crystal & case & theory & remark & result \\
\hline
a-Al$_{2}$O$_{3}$ slab with 7.2 surface OH per nm² & bis(cyclopentadienyl)ruthenium adsorbed, lateral cell area: 1.11 nm² & HSE06-D3(BJ)//r2SCAN+rVV10 & not checked against measurements; one patch of a glass that a learned potential made; the slab has a lower form & molecular adsorption energy, E(surface + molecule) − E(surface) − E(molecule) -0.99 eV \\
the gas-phase addition RuO4 + HCHO → RuO2(HCOO)(OH) & - & transition-state theory with Eckart tunneling on r2SCAN-D4//ωB97X-D3(BJ) & not checked against measurements; spin-contaminated; part of the path wasn't followed, so the barrier may be higher; may be far slower at low pressure & log₁₀[k$_{∞}$(100 °C)/(cm³ molec⁻¹ s⁻¹)] -14.4; log₁₀[k$_{∞}$(200 °C)/(cm³ molec⁻¹ s⁻¹)] -14.0; log₁₀[k$_{∞}$(300 °C)/(cm³ molec⁻¹ s⁻¹)] -13.7; log₁₀[k$_{∞}$(400 °C)/(cm³ molec⁻¹ s⁻¹)] -13.5 \\
bond cleavage in SiH$_{3}$SiH$_{2}$* yielding SiH$_{3}$* and SiH$_{2}$* on a hexagonal MoSi$_{2}$(10$\bar{1}$1) surface terminated by Si atoms & - & RPBE//rev-vdW-DF2 & a bond is so stretched that an adsorbate may be little more than its pieces; further bonds break past the saddle & forward barrier E$_{a}$,fwd, referenced to the adsorbed reactant 0.13 eV \\
dried amorphous SiO2, with strained, exposed Si and 1.4 free OH per nm² & reaction MoOCl4 → MoOCl4* (with its Mo=O added across a bond of the surface's Si, which opens), 1.45 nm² cell & rev-vdW-DF2//r2SCAN+rVV10 & not checked against measurements; one patch of a glass that a learned potential made; the slab has a lower form & E(adsorbed products) − E(separated reactants) -1.38 eV \\
clean Ru(0001) surface & reaction MoCl5 → MoCl4* + Cl* at a full inhibitor layer of (dimethylamino)trimethylsilane (bound by SiMe3(NMe2) → SiC5H14N* + ½ H2; 1.9 per nm²), lateral cell area: 1.57 nm² & optB88-vdW//r2SCAN+rVV10 & not checked against measurements; the inhibitors move aside, over an unknown barrier & transition-state energy relative to the separated reactants -4.45 eV; activation barrier from the adsorbed state 0.11 eV; inhibitor-induced shift in transition-state energy (inhibited minus uninhibited surface, each at its best site) 0.51 eV; E(adsorbed products) − E(separated reactants) -4.78 eV \\
gas-phase reaction GaH2(OtBu) → GaH + tBuOH & - & transition-state theory on ωB97M-V//PBE0-D3(BJ) & not checked against measurements & log10(k∞/s⁻¹) at 200 °C -12.1; log10(k∞/s⁻¹) at 300 °C -7.6; log10(k∞/s⁻¹) at 400 °C -4.4 \\
bare (001) face of TiSi$_{2}$ in the C54 structure (Strukturbericht notation) & reaction MoCl5 → MoCl4* + Cl* at a full inhibitor layer of butanal (bound by butanal → C4H7O* + H*; 3.8 per nm²), less one molecule per cell,, lateral cell area: 1.57 nm² & rev-vdW-DF2//r2SCAN+rVV10 & not checked against measurements; an unconfirmed saddle; other bonds change too; the inhibitors move aside, over an unknown barrier; the slab has a lower form & transition-state energy relative to the separated reactants -3.16 eV; inhibitor-induced shift in transition-state energy (inhibited minus uninhibited surface, each at its best site) 3.64 eV \\
SiH$_{3}$OC(CH$_{3}$)(CHC(CH$_{3}$)(O)) surface species on Rh(111) & - & r2SCAN+rVV10//rev-vdW-DF2 & the same calculation in rev-vdW-DF2 missed its lab check; a lower, chelated state may have been missed; some starts fell apart, so it may be short-lived; the slab's lower magnetic state isn't used & energy of adsorption (negative = exothermic) -2.32 eV; E$_{f}$ (vs. CH$_{4}$(g), H$_{2}$O(g), SiH$_{4}$(g), H$_{2}$(g)) 3.51 eV \\
reaction Al(acac)(CH3)* → Al(CH3)* + acac* on Cu(111) & acac: acetylacetonate & r2SCAN+rVV10//rev-vdW-DF2 & the same calculation in rev-vdW-DF2 missed its lab check & forward barrier E$_{a}$,fwd, referenced to the adsorbed reactant 1.86 eV \\
SiH$_{3}$OC(CH$_{3}$)(CHC(CH$_{3}$)(O)) surface species on Mo(321) & - & optB88-vdW//rev-vdW-DF2 & the same calculation in rev-vdW-DF2 missed its lab check; a lower, chelated state may have been missed; some starts fell apart, so it may be short-lived & energy of adsorption (negative = exothermic) -4.04 eV; E$_{f}$ (vs. CH$_{4}$(g), H$_{2}$O(g), SiH$_{4}$(g), H$_{2}$(g)) 0.96 eV \\
beta-Si$_{3}$N$_{4}$ & antisite N on the Si sublattice, defect charge 0, electron spin 1/2, point symmetry ~C1 & PBEsol on HSE06 geometries & - & summed spin population Σρ(N) 0.90 electrons; summed spin population Σρ(Si) 0.10 electrons \\
Sc-substituted m-phase ZrO$_{2}$ (P21/c) with a Sc cation fraction of 6.25% and a compensating O-vacancy fraction of 1.56% & epitaxially strained to the (001) plane of the polar phase at +1% biaxial strain, in its own lowest-energy orientation, single Zr$_{30}$Sc$_{2}$O$_{63}$ SQS & GGA-PBEsol & not checked against measurements & shortest cell edge in the pseudocubic setting 5.100 Å; intermediate pseudo-cubic cell parameter 5.249 Å; largest pseudocubic lattice parameter 5.299 Å \\